| Formula | Symmetry | System | Method | Volume [Å³/atom] |
|---|---|---|---|---|
| trigonal ordered Ga0.75Al0.25N | #156 | +1.6% uniaxial deformation along [0001] | PET-OMAD-S (machine-learned potential) | 11.3 |